We ran rev-vdW-DF2 on Al(N(CH3)2)2(EtCp) adsorbed on Al-terminated NiAl(100) (remark: this method missed its lab check on binding energies; an adsorbate's ring lies on the surface, and has nearly left its metal; some starts fell apart, so it may be short-lived) and found that its harmonic free energy of adsorption at 10 Pa (200 °C) is -2.46 eV, its harmonic free energy of adsorption at 10 Pa (300 °C) is -2.07 eV and its harmonic free energy of adsorption at 10 Pa (400 °C) is -1.68 eV.
When Al/Ru-terminated RuAl(110) with adsorbed NH₃ is calculated with rev-vdW-DF2 (remark: this method missed its lab check on binding energies), the harmonic free energy of adsorption at 10 Pa (200 °C) is 0.05 eV, the harmonic free energy of adsorption at 10 Pa (300 °C) is 0.27 eV and the harmonic free energy of adsorption at 10 Pa (400 °C) is 0.48 eV.
When NO* on Si-terminated HfSi(210) (cell axes b < c < a) is calculated with optB88-vdW//rev-vdW-DF2 (remark: the same calculation in rev-vdW-DF2 missed its lab check on binding energies), the harmonic free energy of adsorption at 10 Pa (200 °C) is -2.11 eV, the harmonic free energy of adsorption at 10 Pa (300 °C) is -1.85 eV and the harmonic free energy of adsorption at 10 Pa (400 °C) is -1.59 eV.
We ran r2SCAN+rVV10//rev-vdW-DF2 on Ni(PF₃)₄ adsorbed on the Al-terminated Ni₂Al₃(101̄1) surface (remark: the same calculation in rev-vdW-DF2 missed its lab check on binding energies) and found that its harmonic free energy of adsorption at 10 Pa (200 °C) is 0.74 eV, its harmonic free energy of adsorption at 10 Pa (300 °C) is 1.00 eV and its harmonic free energy of adsorption at 10 Pa (400 °C) is 1.25 eV.
We ran optB88-vdW//rev-vdW-DF2 on CH₃NCH₂ adsorbed on Al/Cu-terminated θ-CuAl₂ (101) slab (remark: the same calculation in rev-vdW-DF2 missed its lab check on binding energies) and found that its harmonic free energy of adsorption at 10 Pa (200 °C) is -0.27 eV, its harmonic free energy of adsorption at 10 Pa (300 °C) is 0.01 eV and its harmonic free energy of adsorption at 10 Pa (400 °C) is 0.28 eV.